Computed values

At the rev-vdW-DF2 level, a neutral Se vacancy in Y8SbTe4Se3 (space group R-3m) (32-atom cell, from the pure elements) (remark: doubtful: it includes the strain energy of another functional's geometry) shows a formation energy of 4.52 eV.
At the DFT-PBEsol level, the neutral point defect V_Zn (next to 1 Ta, 5 Zn and 8 Zr) in Zn4TaZr5 (space group P4/mmm) (40-atom supercell, referenced to the pure elements) shows a formation energy of 1.76 eV.
At the PET-OMat-S (machine-learned potential) level, the neutral point defect V_Ca in AlGa3Ir4Ca2 (space group P-4m2) (30-atom supercell, referenced to the pure elements) shows a formation energy of 3.85 eV.
According to hybrid DFT (HSE06), a neutral Ga-on-P antisite (site 2 of 5) in In3Ga4P5As2 (space group Cm) (42-atom cell, from the pure elements) (remark: doubtful: it includes the strain energy of another functional's geometry) has a formation energy of 2.85 eV.
At the DFT-PBEsol level, the neutral point defect V_Zr in Al4ZrHf (space group F-43m) (24-atom supercell, referenced to the pure elements) shows a formation energy of 3.20 eV.
According to DFT-PBEsol, the neutral point defect As_P (site 2 of 2) in In6P2AsSb3 (space group Pmm2) (24-atom supercell, referenced to the pure elements) has a formation energy of -0.06 eV.
At the PET-OMAD-S (machine-learned potential) level, the neutral point defect V_Mo in Chevrel-phase Mo6NaSe8 (30-atom supercell, referenced to the pure elements) shows a formation energy of 2.63 eV.
According to AM05, a neutral S vacancy in Mg4STe3 (space group Pmm2) (32-atom cell, from the pure elements) (remark: doubtful: it includes the strain energy of another functional's geometry) has a formation energy of 4.05 eV.
According to DFT (r2SCAN), the neutral point defect V_Mo in Chevrel-phase Mo6YSe8 (30-atom supercell, referenced to the pure elements) has a formation energy of 2.26 eV.
At the PET-MAD-S 1.6 (machine-learned potential) level, the neutral point defect Se_Ta (site 3 of 3) in MoTa3S7Se (space group R3m) (36-atom supercell, referenced to the pure elements) (remark: doubtful: it includes the strain energy of another functional's geometry) shows a formation energy of 5.21 eV.
At the DFT-PBEsol level, a neutral Co vacancy in MnCoGe (space group P31m) (27-atom cell, from the pure elements) shows a formation energy of 0.78 eV.
At the WC level, a neutral Ta-on-Mo antisite (site 1 of 4) in TaMo4CN4 (space group P3m1) (40-atom cell, from the pure elements) (remark: doubtful: it includes the strain energy of another functional's geometry) shows a formation energy of -1.90 eV.
According to DFT-PBEsol, a neutral Zn-on-Cd antisite (next to 4 S) in CdZn3S3Se (space group P3m1) (48-atom cell, from the pure elements) has a formation energy of -0.50 eV.
At the DFT (r2SCAN) level, a neutral Cd interstitial in Cd4Zn3S6Se (space group R3m) (42-atom cell, from the pure elements) shows a formation energy of 2.39 eV.
According to SG4, a neutral Ga-on-Zr antisite (site 1 of 2) in Zr6GaAl (space group P-6m2) (48-atom cell, from the pure elements) (remark: doubtful: it includes the strain energy of another functional's geometry) has a formation energy of -0.22 eV.
According to MS1, the neutral point defect Ti_Ta (next to 1 Ti and 7 W) in W5Ta6Ti (space group Immm) (24-atom supercell, referenced to the pure elements) (remark: doubtful: it includes the strain energy of another functional's geometry) has a formation energy of 0.28 eV.
At the DFT-PBEsol level, a neutral V vacancy (8-fold site) in V3Pd2 (space group I4/mmm) (25-atom cell, V-rich) shows a formation energy of 2.65 eV.
At the DFT-PBEsol level, the neutral point defect V_In (site 7 of 7) in In7PAs4Sb2 (space group R3m) (42-atom supercell, referenced to the pure elements) (remark: doubtful: it relaxed to a cell whose proportions differ from the given one's by over 8%) shows a formation energy of 3.79 eV.
According to MS-PBEl, the neutral point defect Sc_Y in InPd4Sc2Y (space group R-3m) (32-atom supercell, referenced to the pure elements) has a formation energy of -0.30 eV.
At the DFT (LDA) level, the neutral point defect O_i in Bi2ScNaO6 (space group R3) (30-atom supercell, referenced to the pure elements) (remark: doubtful: it includes the strain energy of another functional's geometry) shows a formation energy of 0.24 eV.
At the rev-vdW-DF2 level, the neutral point defect Zn_i in Zn3Cd5Se8 (space group P3m1) (48-atom supercell, referenced to the pure elements) (remark: doubtful: it includes the strain energy of another functional's geometry) shows a formation energy of 1.62 eV.
At the MACE-MPA-0 (machine-learned potential) level, the neutral point defect Zr_Lu (site 1 of 2) in Zr3Lu4O12 (space group P-1) (38-atom supercell, referenced to the pure elements) shows a formation energy of 0.93 eV.
According to SOGGA11, a neutral vanadium antisite on the Pt site (site 1 of 4) in Pt9Fe2V (space group P4/mmm) (48-atom supercell, referenced to the pure elements) (remark: doubtful: it includes the strain energy of another functional's geometry) has a formation energy of -0.84 eV.
According to hybrid DFT (HSE06), the neutral point defect V_Mg in Cd3MgSe4 (space group P3m1) (32-atom supercell, referenced to the pure elements) (remark: doubtful: it includes the strain energy of another functional's geometry) has a formation energy of 5.38 eV.
According to hybrid DFT (HSE06), the neutral point defect V_Pt (site 1 of 4) in Cu2Pt9W (space group P4/mmm) (48-atom supercell, referenced to the pure elements) (remark: doubtful: it includes the strain energy of another functional's geometry) has a formation energy of 1.48 eV.
At the AM05 level, the neutral point defect Ni_Ga in GaCu2NiSc4 (space group R-3m) (32-atom supercell, referenced to the pure elements) (remark: doubtful: it includes the strain energy of another functional's geometry) shows a formation energy of 0.48 eV.
At the r2SCAN+D3(BJ)-ATM level, the neutral point defect Ga_i in GaIn7As7Sb (space group Cm) (32-atom supercell, referenced to the pure elements) (remark: doubtful: it includes the strain energy of another functional's geometry) shows a formation energy of 2.23 eV.
At the MACE-MPA-0 (machine-learned potential) level, the neutral point defect V_Ge in TaTi3Ge2Si6 (space group C222) (24-atom supercell, referenced to the pure elements) shows a formation energy of 1.64 eV.
At the MACE-MPA-0 (machine-learned potential) level, a neutral S vacancy (site 1 of 3) in RbTlS5 (space group Cm) (28-atom cell, from the pure elements) shows a formation energy of 0.24 eV.
At the DFT-PBEsol level, the neutral point defect N_S in PbC2N2S2 (space group C2/c) (28-atom supercell, referenced to the pure elements) shows a formation energy of 1.91 eV.
According to DFT (r2SCAN), the neutral point defect Cu_Ni (site 3 of 3) in CuNi4Y2P3 (space group P-4m2) (40-atom supercell, referenced to the pure elements) has a formation energy of 0.72 eV.
According to PET-OMAD-S (machine-learned potential), the neutral point defect C_i in CuPt3Ca3 (space group Cmcm) (42-atom supercell, referenced to the pure elements) has a formation energy of 1.84 eV.